Compound, Symmetry, Case, Theory, Remark, Result, measured
rhombohedral zirconium(IV) selenide (ZrSe2), R-3m, -, vdW-DF2, -, volume 29.1 Å^3/atom, -
monoclinic Ga4AuAgPt2, Pm, "biaxially strained by +2% in the (010) plane, cell otherwise fixed", HSE06 hybrid DFT, -, theoretical bandgap energy 0.00 eV, -
orthorhombic InAu2Ag, Cmc2_1, -, GGA-PBEsol, -, E_form -0.07 eV/atom, -
tetragonal Cr8Ta, I4/mmm, -, PET-OMat-S (machine-learned potential), -, Voigt–Reuss–Hill shear modulus 104.9 GPa; Young's modulus (Voigt–Reuss–Hill average) 270.3 GPa; elastic stiffness c11 387.8 GPa; elastic stiffness c12 122.6 GPa; elastic stiffness c13 122.5 GPa; elastic stiffness c33 401.7 GPa, -
tetragonal CuAg2NTe4, P-42_1m, -, OFR2, doubtful: it includes the strain energy of another functional's geometry, energy difference ΔE with respect to the I-4 ordered configuration 5.177 meV/atom, -
tetragonal PbSnSeTe, I-4m2, -, mBEEF, -, theoretical bandgap energy 0.00 eV, -
monoclinic AuCsTeSe2, C2/c, -, GGA-PBEsol, doubtful, "orientationally averaged electronic relative permittivity εr,∞ 9.867; n∞ (orientational average) 3.141", -
tetragonal InPt3, I4/mmm, -, HSE06 hybrid DFT, -, Debye temperature ΘD from the average sound velocity 218.7 K, "InPt3 (Cu3Au type, Pm-3m): Debye temperature = 272 K (calorimetric, extrapolated to 0 K)"
monoclinic Ti6ZrC2N5, Cm, under uniaxial strain of -3% in the [010] direction, r2SCAN meta-GGA, -, electronic density of states near the Fermi level (within about 0.4 eV) 0.321 states/eV per atom; E_strain 17.23 meV/atom; tension-positive uniaxial stress -19.16 GPa, -
tetragonal Hg4PbS5, I4/mmm, at 0.5 gigapascals, HSE06 hybrid DFT, -, electronic density of states near the Fermi level (within about 0.2 eV) 0.145 states/eV per atom, -
trigonal Mo3TiS2Se6, P3m1, -, GGA-PBEsol, doubtful: it includes the strain energy of another functional's geometry, E_form -0.83 eV/atom, -
tetragonal ordered Mg0.5Hg0.5SnSb2, I-4, -, AM05, doubtful: it includes the strain energy of another functional's geometry, E_form -0.04 eV/atom, -
Pb3Sn2O7, R-3c, -, HSE06 hybrid DFT, -, theoretical bandgap energy 3.37 eV, -
hexagonal TiLa3Sb5, P6_3/mcm, -3% axial strain along [11-20] at fixed cross-section, GGA-PBEsol, doubtful, electronic density of states near the Fermi level (within about 0.4 eV) 0.444 states/eV per atom; E_strain 9.553 meV/atom, -
hexagonal ordered CaZnGe0.5Sn0.5, P-6m2, -, HSE06 hybrid DFT, -, electronic density of states near the Fermi level (within about 0.2 eV) 0.140 states/eV per atom; Voigt–Reuss–Hill shear modulus 37.80 GPa; Young's modulus (Voigt–Reuss–Hill average) 89.74 GPa; elastic stiffness c11 133.6 GPa; elastic stiffness c12 37.85 GPa; elastic stiffness c13 19.26 GPa, -
trigonal Ga2AlCo2, P-3m1, at the lattice parameters of Co2AlSi2, r2SCAN meta-GGA, -, bulk modulus 238 GPa, -